r2SCAN+rVV10 gives C20H20S2 in #2 a formation energy per atom of -0.1 eV per atom.
r2SCAN gives PtInF7 in #14 a n(Pt 5d) per atom summed over filled states of 7.3, a centroid of the occupied Pt 5d PDOS (E_VBM = 0) of -3.15 eV, a n(In 5s) per atom summed over filled states of 0.4, a centroid of the occupied In 5s PDOS (E_VBM = 0) of -6.38 eV, a n(In 5p) per atom summed over filled states of 0.5 and a centroid of the occupied In 5p PDOS (E_VBM = 0) of -4.74 eV.
r2SCAN gives NiPd2Te4 in #12 a N(EF) of 0.48 per eV per atom.
r2SCAN+rVV10 predicts that CsHg2InI4 in #1 has a formation energy per atom of -0.7 eV per atom.
r2SCAN predicts that Hf10AuSn7 in #162 has an intraband plasma frequency of 2.77 eV, an RMS Fermi velocity of 3.35 ×10⁵ m/s, a figure of merit ρ0λ of 23.6 ×10⁻¹⁶ Ω m², a minimum plasma frequency of 1.89 eV, a maximum plasma frequency of 3.98 eV and a ρ × λ (best axis) of 12.9 ×10⁻¹⁶ Ω m².
r2SCAN gives MgIn9Ga2 in #123 a formation energy per atom of 0.0 eV per atom.
r2SCAN predicts that the 121Sb Mössbauer spectrum of Y6SbS5 in C2/m has an antimony isomer shift referenced to InSb of 1.78 mm/s and a Sb quadrupole coupling constant of 0.20 mm/s.
r2SCAN predicts that Cu3(P2O7)2 in #2 has a shortest P–O bond length of 1.49 Å and a shortest Cu–O bond length of 1.87 Å.
HSE06 gives NaAg2CuCl6 in #1 a calculated E_gap of 1.0 eV.
r2SCAN predicts that SrRh6GeAs3 in #187 has an elastic constant C11 of 287 GPa, an elastic constant C12 of 117 GPa, an elastic constant C13 of 140 GPa, an elastic constant C33 of 254 GPa and an elastic constant C44 of 67.1 GPa.
r2SCAN+U predicts that TlCuInF6 in Imma has an energy above hull (E_hull) of 29 meV atom⁻¹, a volumetric mass density of 5.34 g/cm³ and an E_form (SOC) of -2.288 eV per atom.
r2SCAN+U shifted to the HSE06 gap gives CeNdO2Cl2 in P4mm a n(0) of 1.92, an optical permittivity ε_opt of 3.70, a refractive index n (λ = 589 nm) of 1.95, a Δn (long-wavelength limit) of 0.034, a birefringence value (Δn) at λ = 589 nm of 0.035 and a νd of 52.
r2SCAN predicts that KNdP4O12 in #4 has an elastic constant C46 of -3.2 GPa.
r2SCAN gives CaAg2F8 in #15 a r²SCAN bandgap excluding SOC of 1.87 eV.
r2SCAN gives Ca2P2O7 in C2/m a Pugh's ratio B/G of 2.13, a longitudinal wave speed cL of 7.41 km/s, a transverse acoustic velocity of 3.99 km/s, an average speed of sound of 4.45 km/s, a Debye temperature of 563 K and a κ_min of 1.5 W/(m·K).
r2SCAN gives Rh6In2C in #123 a N(EF) of 0.90 per eV per atom.
r2SCAN predicts that Nb5Ga in Cmmm has a formation energy per atom of -0.1 eV per atom.
r2SCAN gives La2AuIn7 in #99 a volumetric mass density of 7.96 g/cm³.
r2SCAN gives RuPtAs6 in #12 a calculated E_gap of 0.0 eV.
r2SCAN gives Y8PdZn2 in C2/m a n(Y 4d) per atom summed over filled states of 2.2, a centre of gravity of the occupied Y 4d states with respect to the Fermi energy of -1.33 eV, a n(Pd 4d) per atom summed over filled states of 9.2, a centre of gravity of the occupied Pd 4d states with respect to the Fermi energy of -3.53 eV, a n(Zn 3d) per atom summed over filled states of 9.9 and a centre of gravity of the occupied Zn 3d states with respect to the Fermi energy of -7.26 eV.
r2SCAN+U gives mullite-type PrMn2O5 a Pugh's ratio B/G of 2.07, a longitudinal wave speed cL of 6.87 km/s, a transverse acoustic velocity of 3.73 km/s, an average speed of sound of 4.16 km/s, a Debye temperature of 544 K and a κ_min of 1.5 W/(m·K).
r2SCAN predicts that CaMg4Pt2 in #136 has a reflectivity at 450 nm of 60 %, a reflectivity at 550 nm of 69 %, a reflectivity at 633 nm of 69 % and a reflectivity at 650 nm of 69 %.
HSE06 predicts that CrAsS4 in #12 has a calculated E_gap of 0.6 eV.
r2SCAN gives CaZnPb in #194 a Bader volume averaged over Ca sites of 15.7 Å^3, a Bader volume averaged over Zn sites of 22.2 Å^3 and a Bader volume averaged over Pb sites of 40.5 Å^3.
r2SCAN gives CaLaMg2Au4 in #166 (remark: metallic, and in good metals electrons carry most of the heat) a Pugh's ratio B/G of 2.35, a longitudinal wave speed cL of 3.17 km/s, a transverse acoustic velocity of 1.65 km/s, an average speed of sound of 1.85 km/s, a Debye temperature of 195 K and a κ_min of 0.45 W/(m·K).
r2SCAN predicts that Ba5AgZn2 in #140 has an average net Bader charge per Ba atom of 0.86 e, an average net Bader charge per Ag atom of -1.79 e and an average net Bader charge per Zn atom of -1.23 e.
HSE06 predicts that KIn5Br6 in #12 has a calculated E_gap of 2.2 eV.
r2SCAN predicts that Ba2Ag3Sn in Fmmm has a n(Sn 5p) per atom summed over filled states of 3.8 and a centre of gravity of the occupied Sn 5p states with respect to the Fermi energy of -1.40 eV.
r2SCAN+rVV10 predicts that C8H12FeN2O4S in Pmc21 has an average net Bader charge per N atom of -1.15 e, an average net Bader charge per H atom of 0.17 e, an average net Bader charge per Fe atom of 1.46 e, an average net Bader charge per C atom of 0.05 e, an average net Bader charge per O atom of -1.42 e and an average net Bader charge per S atom of 4.05 e.
r2SCAN predicts that VNiSi in P21/m has a formation energy per atom of -0.6 eV per atom.
r2SCAN+U predicts that Zn3Cr4(PO4)6 in #2 has a n(O 2p) per atom summed over filled states of 5.1 and a centroid of the occupied O 2p PDOS (E_VBM = 0) of -3.84 eV.
r2SCAN shifted to the HSE06 gap predicts that Ac2HgO4 in #12 has a direct-transition absorption onset at α = 1 × 10⁴ cm⁻¹ of 4.07 eV, a calculated absorption threshold measured from the band-gap energy of 0.52 eV, a direct-transition absorption onset at α = 10 × 10⁴ cm⁻¹ of 4.55 eV, an α_dir(589 nm) of 0.00 per μm and a theoretical maximum power conversion efficiency of a 0.5 μm thick solar cell from direct absorption of 0.1 %.